First-principles data

At the transition-state theory on ωB97M-V//r²SCAN+rVV10 level, (2,4-dimethylpentadienyl)(ethylcyclopentadienyl)ruthenium adsorbed on a full inhibitor layer of butylphosphonic acid (bound by BuPO3H2 + OH* → PC4H10O3* + H2O; 0.7 per nm²) on methylated amorphous SiO2 as a model for SiOCH, with 2.8 Si–CH3 nm⁻² and 1.4 OH nm⁻² (supercell area of 1.45 nm²) (remark: not checked against measurements; one patch of a glass that a learned potential made; the slab may have a lower form; with estimated vibrations) shows a Arrhenius activation energy of molecular desorption (250 °C) of 0.85 eV, a log10 of the rate constant of molecular desorption in s⁻¹ (150 °C) of 8.8, a log10 of the rate constant of molecular desorption in s⁻¹ (250 °C) of 10.7 and a log10 of the rate constant of molecular desorption in s⁻¹ (350 °C) of 12.0.
According to transition-state theory on r²SCAN+rVV10, (cyclopentadienyl)tris(dimethylamido)hafnium adsorbed on a-WO3 surface (4.1 OH nm⁻²) representing the native oxide of tungsten (supercell area of 1.46 nm²) (remark: not checked against measurements; one patch of a glass that a learned potential made) has a Arrhenius activation energy of molecular desorption (250 °C) of 1.63 eV, a log10 of the prefactor of molecular desorption in s⁻¹ (250 °C) of 21.6, a log10 of the rate constant of molecular desorption in s⁻¹ (150 °C) of 2.1, a log10 of the rate constant of molecular desorption in s⁻¹ (250 °C) of 5.8, a log10 of the rate constant of molecular desorption in s⁻¹ (350 °C) of 8.3 and a log10 of the rate constant of molecular desorption in s⁻¹ (450 °C) of 10.1.